Computed values

At the r2SCAN meta-GGA level, Co6Ta5Hf2 in R-3m shows a theoretical band gap in the presence of spin-orbit coupling of 0.00 eV.
According to r2SCAN meta-GGA, Ru4MnVSi2 in R-3m has a mean imaginary part of the interband dielectric function from 800 to 2500 nm of 14.
According to r2SCAN shifted to the HSE06 gap, InF3 in Cmcm has a RI (long-wavelength limit) of 1.40, an electronic part of the relative permittivity (ε_el) of 1.95, a n at 589 nm of 1.40, a long-wavelength Δn of 0.000, a birefringence at 589 nm of 0.001 and an Abbe number of 72. Experimentally, InF3 (R-3c) has a refractive index of 1.453 (at 589 nm).
According to r2SCAN+U, FeCu2O4 in I4_1/amd has a zz component of the Cu electric-field-gradient tensor in its principal axis system of -13.8 ×10²¹ V/m², an asymmetry parameter of the electric field gradient at Cu of 0.12, an absolute value of the nuclear quadrupole coupling constant of copper of 73.6 MHz, a highest pure quadrupole resonance frequency of copper of 36.9 MHz, a zz component of the Fe electric-field-gradient tensor in its principal axis system of -3.08 ×10²¹ V/m² and an asymmetry parameter of the electric field gradient at Fe of 0.00.
At the r2SCAN+U+rVV10 level, CoBiTlCl6 in P312 shows an average electron effective mass of 24.00 m0.
According to r2SCAN+rVV10, BaCdBi2 in I4/mmm has a color coordinate L* of 70, a color coordinate a* of 0.00, a b* (CIELAB color) of -10 and a chroma in the CIE L*a*b* colour space of 10.
According to r2SCAN meta-GGA, Cs2PuP2O8 in P-3m1 has an energy above the convex hull of 0.0 meV/atom, a cohesive energy of 5.36 eV atom⁻¹, a calculated density of 4.40 g/cc and an E_form (SOC) of -2.747 eV atom⁻¹.
According to HSE06 hybrid DFT, UCaKBr6 in P-31c has a theoretical energy band gap of 3.26 eV.